rev-vdW-DF2 predicts that Sn substituting for one Al atom at a depth of 5.7 Å in Al-terminated NiAl(100) has a height of Sn above the clean surface's top atoms of -5.68 Å, a displacement of Sn from the lattice site of 0.05 Å, a distance from Sn to the nearest Ni of 2.57 Å, a distance from Sn to the nearest Al of 2.92 Å, a Bader charge of Sn of 0.12 e and a largest displacement of a host atom of 0.13 Å.